MgMnF5 (P-1, no. 2) by r2SCAN+U shifted to the HSE06 gap => refractive index n for 589 nm light polarised at 48° to the c axis 1.42, refractive index at 589 nm in a direction 51° from the a axis 1.51, refractive index at 589 nm in a direction 44° from the a axis 1.52
SrCuH3 (Cmc21) by r2SCAN shifted to the HSE06 gap => index of refraction for a-polarized light (589 nm) 2.48, refractive index along the b axis at 589 nm 2.47, c-axis refractive index at 589 nm 2.58